Simulation summary

## otherwise H-covered Si(110), band of the Si-H stretch of SiH bonded to three Si (2 modes per cell) at the reacting site after the step Cl* + H* → HCl(g) (at two bonded surface atoms (Si-Cl and Si-H)), 1.3 nm² cell
PBEsol results
remark: the product may have lower forms
ω_harm (intensity-weighted mean): 2081 cm⁻¹

## α-quartz SiO2, interstitial hydrogen atom neighboring a boron-for-silicon substitution, charge 0, C1 symmetry, local vibrational mode: the highest of 7, mainly a stretch of O-H
HSE06 at r²SCAN's lattice results
harmonic vibrational frequency: 3783 cm⁻¹

## β-Si3N4 (P63/m), Si on N's site next to interstitial H, charge 0, C1 but nearly Cs symmetry, local vibrational mode: the highest of 2, mainly a stretch of Si-H
PBEsol at r²SCAN's lattice results
harmonic vibrational frequency: 2158 cm⁻¹

## hafnium oxide (HfO2) (Pca2_1), interstitial hydrogen atom neighboring a carbon-for-oxygen substitution, charge -3, at a 4-fold site of O, C1 symmetry, local vibrational mode: the highest of 4
r2SCAN results
harmonic vibrational frequency: 1520 cm⁻¹
harmonic frequency with the defect's H replaced by D: 1088 cm⁻¹

## 4H-SiC (P63mc), Cl on C's site next to Si on C's site, 4H polytype, charge +1, Cs symmetry, local vibrational mode: the 3rd highest of 3, mainly a stretch of Si-Si, in a phonon gap
RPBE at r²SCAN's lattice results
remark: its lab check passed, but had no case like this; the structure may be metastable in r2SCAN
harmonic vibrational frequency: 631 cm⁻¹